3C-SiC (F-43m), O on C's site, charge +1, 1 unpaired electron
functional: PBEsol (partly with r²SCAN force constants) + T-matrix
remark: not checked against measurements; the defect's scattering is probably a little low; a weak resonance can come from the cell's size; leaves out scattering by the defect's spin or reorientation
resonant frequency of phonon–defect scattering: 5.5 THz